Compound  Symmetry  Case  Method  Remark  Share of the mode's kinetic energy (on the defect's C)  Share of the mode's kinetic energy (on a nearby C, the higher in share of 2 such)  Share of the mode's kinetic energy (on a Si 1.81 Å from the defect's C, the higher in share of 2 such)  Share of the mode's kinetic energy (on a nearby C, the lower in share of 2 such)  Share of the mode's kinetic energy (on a Si 1.81 Å from the defect's C, the lower in share of 2 such)  Share of the mode's kinetic energy (on the defect's H)
4H-CSi  P6_3mc, no. 186  H_i–C_i complex, 4H polytype, charge 0, Cs symmetry, local vibrational mode: the 6th highest of 7  r2SCAN  may lie within the host's longitudinal optical band  0.55  0.08  0.08  0.08  0.07  0.05